Simulation summary

Task: estimate the DFT-r2SCAN result for Sr2CuIrIn4 [Amm2, orthorhombic] (remark: without LO-TO splitting).
Answer: highest Γ-point phonon frequency 157 cm⁻¹

Q: What does rMS-RPBEl give for MgRh2Zn [Fm-3m] (on the lattice of MgRh2Si)?
A: The mean density of states in a window of roughly ±0.2 eV centred on E_F is 0.600 states/eV per atom and the ⟨v_F⟩ is 5.946 10⁵ m/s.

Q: What does r2SCANh give for SnHgZn3S3Te2 [Cm, monoclinic]?
A: The atomic volume is 26 Å³/atom.

Q: What does PET-OMat-S (machine-learned potential) give for Ta2W3N5 [P-6m2, hexagonal]?
A: The E_form is -0.6 eV per atom.

Q: What does DFT-PBEsol give for In2NP [P3m1]?
A: The lowest zone-center optical phonon frequency (negative if imaginary) is 39.57 cm⁻¹.

Q: What does GFN1-xTB (tight binding) give for GaB3N3P [R3m]?
A: The hole effective mass (harmonic mean over directions) is 0.406 mₑ, the shear modulus (VRH average) is 127.5 GPa, the Young's modulus (Voigt–Reuss–Hill average) is 316.7 GPa, the second-order elastic constant C11 is 351.3 GPa and the second-order elastic constant C12 is 116.6 GPa.

Q: What does r2SCAN+SOC give for Y2HfN3 [P-3m1, trigonal]?
A: The atomic volume is 13 Å³/atom.

Task: estimate the MACE-MPA-0 (machine-learned potential) result for ZnP2 [P63/mmc, hexagonal] (remark: without LO-TO splitting).
Answer: highest Γ-point phonon frequency 329 cm⁻¹

Task: estimate the DFT-HSE06 result for In4SnO8 [C2/m, monoclinic] (uniaxial [001] strain of -2.4%, laterally clamped).
Answer: calculated electronic band gap 2.9 eV

Q: What does DFT-PBEsol give for MnFe3 [Pm-3m, cubic] (remark: doubtful)?
A: The incompressibility is 218 GPa.

Q: What does MACE-MPA-0 (machine-learned potential) give for WO3 [P-421m] (remark: without LO-TO splitting)?
A: The highest Γ-point phonon frequency is 977 cm⁻¹.

Q: What does HSEsol give for Y6TeO12 [R-3, rhombohedral]?
A: The calculated electronic band gap is 5.0 eV.

Task: estimate the DFT-PBEsol result for Ba4TlIn3Sb4 [Cm, monoclinic].
Answer: atomic volume 37 Å³/atom

Q: What does DFT (LDA) give for Al2B3As3Sb2 [Imm2, orthorhombic] (at 16 gigapascals)?
A: The atomic volume is 16 Å³/atom.

Task: estimate the GW (G0W0@PBEsol) result for B7NP6 [I-4m2].
Answer: calculated direct band gap 1.120 eV

Q: What does rev-vdW-DF2 give for Sc4HfCu [P4/mmm]?
A: The mean density of states in a window of roughly ±0.2 eV centred on E_F is 1.322 states/eV per atom.